Compound; System; Method; Remark; Initial-state contribution to the Zn 1s binding energy shift from the average over Zn atoms in the defect-free film [eV]; Initial-state Zn 1s core-level binding energy shift relative to the same atom in the defect-free structure [eV]
amorphous oxide of Ga and Zn in the atomic ratio 1:5; "Zn atom (bonded to 4 O; 2.80 Å from the defect) at interstitial H (charge +1; as a hydroxyl; nearest metals Zn at 2.5 Å, Zn at 2.5 Å, Zn at 2.6 Å, Zn at 2.8 Å and Zn at 2.9 Å)"; r2SCAN; "not checked against measurements; a learned potential made the glass; includes a lasting rearrangement of the glass; without the cell's charged background, about 0.2 eV higher per unit of positive charge; with the core hole its sign may differ"; -0.35; -0.06